Simulation summary

We ran DFT-r2SCAN on cubic Zr4Zn2N (No. 227) and found that its formation energy per atom is -0.79 eV atom⁻¹. When Na2Sn(OH)6 (R-3) is calculated with r2SCAN+rVV10, the formation energy per atom is -1.46 eV atom⁻¹. We ran DFT-r2SCAN on orthorhombic Ta6Fe5Ru (No. 65) and found that its formation energy per atom is -0.12 eV atom⁻¹. We ran r2SCAN+rVV10 on monoclinic CsBaPSe4 (No. 11) and found that its formation energy per atom is -1.26 eV atom⁻¹. We ran r2SCAN+rVV10 on triclinic C4H6ON2S2 (No. 2) and found that its formation energy per atom is -0.11 eV atom⁻¹. When monoclinic ordered TiI1.5Cl1.5 (No. 6) is calculated with r2SCAN+U+rVV10, the formation energy per atom is -1.38 eV atom⁻¹. We ran r2SCAN+rVV10 on C14H12B2F8N2O2 (P21/c) and found that its formation energy per atom is -0.90 eV atom⁻¹. We ran DFT-r2SCAN on orthorhombic Y3ScIn2 (No. 65) and found that its formation energy per atom is -0.42 eV atom⁻¹.